Q: What does r2SCAN meta-GGA give for Sc4Mo2C3S3 [C2/c]?
A: The Sc 3d PDOS at E<sub>F</sub> (states/eV/Sc atom) is 0.11, the Mo 4d PDOS at E<sub>F</sub> (states/eV/Mo atom) is 0.18, the C 2p PDOS at E<sub>F</sub> (states/eV/C atom) is 0.037 and the S 3p PDOS at E<sub>F</sub> (states/eV/S atom) is 0.013.

Task: estimate the r2SCAN meta-GGA result for Zr5Ru4Pt [P4/mmm].
Answer: Bader partial charge averaged over Zr sites 1.58 e, Bader partial charge averaged over Ru sites -1.55 e and Bader partial charge averaged over Pt sites -1.68 e